Calculated properties

Formula, Space group, Theory, Remark, Energy relative to the composition-weighted average of Mg2Ge4S3Se3 and Mg2Ge4Te3Se3 in their Cm forms [meV per atom]
Mg2Ge4TeS2Se3, Cm, TM, doubtful: it includes the strain energy of another functional's geometry, 7.955